Calculated properties

HSE06 hybrid DFT predicts that Zn-site Ti (Ti_Zn) in stannite Cu2ZnGeTe4 (1/4 substitution) has a calculated gap between the highest occupied and lowest unoccupied levels of 0.000 eV, a total magnetization of the cell of 0.000 μB and a largest on-site spin moment of 0.002 μB.

mBEEF predicts that nevskite (BiSe) has a calculated gap between the highest occupied and lowest unoccupied levels of 0.000 eV.

r²SCAN-L predicts that Ni-site Au (Au_Ni) in Ni2VPO7 (Cm) (1/6 substitution) has a calculated gap between the highest occupied and lowest unoccupied levels of 0.490 eV.

SCAN+rVV10 predicts that a neutral vacant P site (Va_P) (site 3 of 3) in In5P3AsSb (Cm) (cell size N_atoms = 30) has a calculated gap between the highest occupied and lowest unoccupied levels of 0.000 eV.